DFT results

PBEsol on HSE06 geometries predicts that interstitial P in zinc-blende InP (F-43m) (charge +2, spin 1/2, about C3v symmetry, nucleus: P with 4 In at 2.56 to 2.57 Å, 3.19 Å from the atom with the most spin) (remark: this charge is never the stable one; the isotropic part lacks core polarization; in a test radical the isotropic part was over 25% off the all-electron value) has a ³¹P isotropic hyperfine interaction a_iso of 80.9 MHz and an anisotropic part of the ³¹P hyperfine tensor, (A∥ − a_iso)/2 of 3.52 MHz. HSE06 hybrid DFT predicts that a Pᵢ center in zinc-blende GaP (charge 0, spin 1/2, about Cs symmetry, nucleus: P with 1 P at 2.10 Å and 3 Ga at 2.31 to 2.41 Å, 2.1 Å from the atom with the most spin) (remark: the isotropic part lacks core polarization) has a ³¹P isotropic hyperfine interaction a_iso of 6.06 MHz and an anisotropic part of the ³¹P hyperfine tensor, (A∥ − a_iso)/2 of 53.2 MHz.